Formula & Case & Functional & Remark & qB(Hf), the net Bader charge [e] \\
\hline
amorphous Al2O3 MIM capacitor with (110)-oriented Mo electrodes, 6.2 added O atoms per nm² and one Mo replaced by Hf & interface 1, electrode-side interfacial plane, coordination 6 Mo + 3 O, 8.9×10^13 cm^-2 & DFT (PBEsol) & one site in one model & 1.69 \\